First-principles data

Compound, Space group, Case, Theory, Result
alpha-Al2O3, R-3c, "Hf on Al's site next to Zr on Al's site, charge -1, spin 1/2, about C1 symmetry, nucleus: Al with 6 O at 1.82 to 1.99 Å, 3.5 Å from the atom with the most spin", HSE, quadrupole coupling eQVzz/h of ²⁷Al -4.09 MHz; field-gradient asymmetry η 0.43; net spin on the atom (in its Voronoi cell) 0.005 electrons; net s spin on the atom (in its PAW sphere) 0.002 electrons; net d spin on the atom (in its PAW sphere) 0.001 electrons
wurtzite AlN, P63mc, "interstitial N next to interstitial N, charge +1, spin 1/2, about C1 symmetry, nucleus: Al with 4 N at 1.87 to 1.88 Å, 2.66 Å from the atom with the most spin", r2SCAN on HSE06 geometries, quadrupole coupling eQVzz/h of ²⁷Al 4.88 MHz; net spin on the atom (in its Voronoi cell) 0.007 electrons